Calculated properties

Q: What does PBEsol ΔSCF on r2SCAN+rVV10 geometries give for a surface Zr atom (bonded to 6 O, and to Br of the adsorbate; 1.7 Å below the adsorbate-free surface's top heavy atom) beside reacted HBr (split into Br (on Zr) and H (on O)) on hydroxylated m-ZrO2(-111) slab with 4.5 bridge-bonded OH per nm² of surface (θ = 0.75 nm⁻²) (remark: its lab check passed, but had no case like this; other products may be lower; less sure for a transition metal in a compound)?
A: The Zr 3d5/2 chemical shift referenced to the substrate's own Zr 3d5/2 line is 0.09 eV.